{"formula": "Sr₂SbAsO₆", "sg": "C2/m", "xc": "HSE06 hybrid DFT", "density [g/cm³]": 5.865, "mean distance to the nearest neighbour [Å]": 2.110, "lattice constant a [Å]": 9.888, "lattice constant b [Å]": 5.710, "lattice constant c [Å]": 5.760, "β of the conventional cell [°]": 125.4}
{"formula": "TaMnNi₅Rh", "sg": "Pmmm", "xc": "r2SCAN meta-GGA", "density [g/cm³]": 10.82, "mean distance to the nearest neighbour [Å]": 2.532, "lattice constant a [Å]": 3.655, "lattice constant b [Å]": 5.137, "lattice constant c [Å]": 5.168, "mean distance from Rh to its 12 nearest neighbours [Å]": 2.600}
{"formula": "K₂NaGa₃Te₆", "sg": "C2/m", "xc": "r2SCAN meta-GGA", "density [g/cm³]": 4.945, "mean distance to the nearest neighbour [Å]": 2.974, "lattice constant a [Å]": 7.217, "lattice constant b [Å]": 12.48, "lattice constant c [Å]": 8.365, "β of the conventional cell [°]": 106.4}
{"formula": "Ba₄Sn₃SiGe₄", "sg": "P1", "xc": "r2SCAN meta-GGA", "density [g/cm³]": 5.513, "mean distance to the nearest neighbour [Å]": 2.865, "lattice constant a [Å]": 5.500, "lattice constant b [Å]": 7.606, "lattice constant c [Å]": 8.813, "mean distance from Si to its 3 nearest neighbours [Å]": 2.665}
{"formula": "CoNi₄Ag₃", "sg": "Cmmm", "xc": "DFT (PBEsol)", "density [g/cm³]": 10.06, "mean distance to the nearest neighbour [Å]": 2.556, "lattice constant a [Å]": 7.274, "lattice constant b [Å]": 7.600, "lattice constant c [Å]": 3.688, "mean distance from Ni to its 12 nearest neighbours [Å]": 2.623}
{"formula": "Ca₂CoCuO₄", "sg": "Cmmm", "xc": "r2SCAN meta-GGA", "remark": "doubtful", "density [g/cm³]": 4.654, "mean distance to the nearest neighbour [Å]": 2.059, "lattice constant a [Å]": 6.421, "lattice constant b [Å]": 9.434, "lattice constant c [Å]": 3.141, "mean distance from Cu to its 2 nearest neighbours [Å]": 2.056}
{"formula": "CsRbInBiI₆", "sg": "R3", "xc": "DFT (PBEsol)", "density [g/cm³]": 4.612, "mean distance to the nearest neighbour [Å]": 3.230, "lattice constant a [Å]": 8.696, "lattice constant c [Å]": 21.50, "mean distance from Cs to its 6 nearest neighbours [Å]": 3.947, "mean distance from Rb to its 6 nearest neighbours [Å]": 3.770}
{"formula": "Ca₂AlGa₃B₄O₁₄", "sg": "R3", "xc": "r2SCAN meta-GGA", "density [g/cm³]": 2.964, "mean distance to the nearest neighbour [Å]": 1.545, "lattice constant a [Å]": 4.873, "lattice constant c [Å]": 47.70, "mean distance from Al to its 4 nearest neighbours [Å]": 1.754, "mean distance from Ga to its 4 nearest neighbours [Å]": 1.838}